Relaxed structures from a DFT study of Cl on Se's site next to Re on W's site in WSe2 (P63/mmc); 2H polytype, at the measured lattice

They can include metastable forms, forms that only their symmetry keeps from distorting, and reference structures, such as a clean host or a free molecule. Many lattices were held, and may come from another functional. Learned potentials proposed many of the starting structures, and made any amorphous part.

A supercell with the defect (1 Cl, 1 Re, 79 Se and 39 W atoms), relaxed in r2SCAN:
120
Lattice="6.564 -11.3692 0 3.282 0 12.96 -11.487 -8.5269 0" pbc="T T T"
Se -3.282 -18.946 1.579
Se -4.921 -16.107 1.573
Se -1.641 -16.106 1.574
Se -6.565 -13.263 1.574
Se -3.282 -13.265 1.573
Se -0.001 -13.266 1.571
Se 3.283 -13.265 1.566
Se -8.203 -10.424 1.581
Se -4.924 -10.421 1.573
Se -1.643 -10.424 1.572
Se 1.64 -10.423 1.568
Se 4.924 -10.423 1.568
Se -6.566 -7.581 1.573
Se -3.284 -7.581 1.571
Se -0.002 -7.581 1.567
Se 3.282 -7.579 1.568
Se -4.925 -4.739 1.57
Se -1.641 -4.737 1.566
Se 1.64 -4.735 1.569
Se 0.005 -1.891 1.569
W -4.924 -18 3.243
W -1.64 -18 3.244
W -6.564 -15.16 3.239
W -3.282 -15.158 3.243
W 0 -15.159 3.241
W -8.206 -12.318 3.245
W -4.922 -12.316 3.242
W -1.641 -12.317 3.241
W 1.641 -12.317 3.237
W 4.923 -12.318 3.237
W -9.845 -9.473 3.246
W -6.564 -9.474 3.244
W -3.282 -9.474 3.241
W -0.001 -9.475 3.238
W 3.281 -9.475 3.236
W -4.923 -6.632 3.241
W -1.642 -6.632 3.237
W 1.639 -6.633 3.236
W -3.282 -3.79 3.237
W -0.002 -3.789 3.236
Se -3.282 -18.945 4.912
Se -4.924 -16.106 4.911
Se -1.64 -16.105 4.913
Se -6.561 -13.267 4.909
Se -3.282 -13.263 4.912
Se 0.001 -13.263 4.909
Se 3.282 -13.265 4.906
Se -8.204 -10.423 4.916
Se -4.922 -10.421 4.912
Se -1.641 -10.421 4.91
Se 1.64 -10.422 4.906
Se 4.92 -10.423 4.907
Se -6.563 -7.579 4.912
Se -3.282 -7.579 4.909
Se -0.001 -7.58 4.906
Se 3.28 -7.581 4.906
Se -4.922 -4.737 4.909
Se -1.642 -4.737 4.906
Se 1.636 -4.741 4.906
Se -0.003 -1.897 4.907
Se 3.276 -15.163 8.044
Se 4.904 -12.312 8.03
Se -0.004 -9.48 8.05
Se 3.282 -9.477 8.043
Se 1.638 -6.655 8.031
Se -1.649 -6.642 8.047
Se 3.283 -3.861 7.969
Se -0.007 -3.797 8.024
Se 1.583 -0.915 7.969
Se -1.601 -18.015 8.086
Se -3.272 -15.155 8.076
Se -0.006 -15.166 8.065
Se -4.913 -12.279 8.085
Se -1.648 -12.322 8.066
Se 1.633 -12.322 8.053
Se -6.592 -9.493 8.102
Se -3.307 -9.49 8.085
Se 6.57 -9.464 8.051
Se -4.946 -6.652 8.084
Se 4.937 -6.635 8.051
Re 3.166 -1.966 9.513
W -1.632 -16.113 9.748
W 1.647 -16.099 9.729
W -3.281 -13.257 9.748
W -0.001 -13.267 9.732
W 3.286 -13.265 9.714
W -1.63 -10.425 9.732
W 1.645 -10.422 9.717
W 4.924 -10.424 9.71
W 8.21 -10.436 9.709
W -3.277 -7.58 9.737
W 0.003 -7.58 9.715
W 3.283 -7.582 9.71
W 6.567 -7.581 9.73
W -1.64 -4.74 9.706
W 1.656 -4.747 9.679
W 4.915 -4.73 9.709
W 0.001 -1.881 9.678
W -4.947 -10.39 9.783
W -6.545 -7.62 9.783
Se 0.02 -3.781 11.348
Se 3.292 -3.706 11.312
Se 1.721 -0.986 11.312
Se -1.647 -18.024 11.408
Se -3.284 -15.163 11.407
Se 0.009 -15.157 11.408
Se 3.301 -15.151 11.386
Se -4.944 -12.315 11.409
Se -1.633 -12.315 11.408
Se 1.652 -12.314 11.389
Se 4.944 -12.32 11.375
Se -3.243 -9.471 11.406
Se 0.016 -9.467 11.391
Se 3.288 -9.474 11.383
Se 6.568 -9.489 11.383
Se -4.897 -6.603 11.405
Se -1.626 -6.622 11.39
Se 1.65 -6.616 11.375
Se 4.914 -6.625 11.384
Cl -6.279 -9.311 11.607
